Formula	Space group	Method	Result
NaLuF₄ (sodium lutetium fluoride)	I4₁/amd, tetragonal	PBEsol, quasi-harmonic to first order	mean linear thermal expansion at 300 K by PBEsol 25.0 10⁻⁶/K; mean Grüneisen parameter at 300 K by PBEsol 1.76
PaPbSb (protactinium lead antimonide)	P4/nmm, tetragonal	PBEsol, quasi-harmonic to first order	mean linear thermal expansion at 300 K by PBEsol 11.2 10⁻⁶/K; mean linear thermal expansion from 300 to 1000 K by PBEsol 11.8 10⁻⁶/K; mean Grüneisen parameter at 300 K by PBEsol 1.79
NaB₃O₅	Cc, monoclinic	PBEsol, quasi-harmonic to first order	mean linear thermal expansion at 300 K by PBEsol 16.4 10⁻⁶/K; mean linear thermal expansion from 300 to 1000 K by PBEsol 18.0 10⁻⁶/K; mean Grüneisen parameter at 300 K by PBEsol 0.45
CsCd₃ScS₅ (cesium cadmium scandium sulfide)	R3m, rhombohedral	PBEsol, quasi-harmonic to first order	mean linear thermal expansion at 300 K by PBEsol 9.6 10⁻⁶/K; mean linear thermal expansion from 300 to 1000 K by PBEsol 10.3 10⁻⁶/K; mean Grüneisen parameter at 300 K by PBEsol 1.00